Compound & Space group & Functional & Poisson's ratio (Hill average) \\
\hline
Ba3Pt4Sn4 & I-43m & HISS & 0.438 \\